Within PBEsol, interfacial diffusion of Zr at the Cu(111)/α-Al₂O₃(0001) coincidence interface with Al termination (matched at 13:4 surface cells, rotated by 13.9°, Al2O3 strained by -4.2% and -4.2%) (remark: the same calculation in r2SCAN missed its lab check; an idealized interface; metastable, as the host can rebuild around the defect; the cell's two interfaces act on each other across the thin layer) is found to have an E(Zr interstitial or interstitialcy) − E(most stable Zr state there) of 1.36 eV.
Zr diffusion along the coincidence interface between Ir (111) and the O-terminated (0001) face of α-quartz SiO₂ (matched at 13:4 surface cells, rotated by 13.9°, SiO2 strained by -0.4% and -0.4%) was studied in PBEsol (remark: the same calculation in r2SCAN missed its lab check; an idealized interface; metastable, as the host can rebuild around the defect; the defect probably lies lower away from the interface), where its E(Zr interstitial or interstitialcy) − E(most stable Zr state there) equals 0.64 eV.